Simulation summary

compound  case  functional  remark  activation barrier from the adsorbed reactant [eV]  energy of the transition state relative to the gas-phase reactant [eV]  energy of the transition state less that on the clean surface, both relative to the gas [eV]
reaction Mo((CH3)3CN)2(N(CH3)2)2* → Mo((CH3)3CN)2(N(CH3)2)* + N(CH3)2* on Mo(110) precovered with 9.1 H per nm²  1.75 nm² surface supercell  rev-vdW-DF2  this method missed its lab check on clean surfaces' barriers  0.69  -3.48  0.49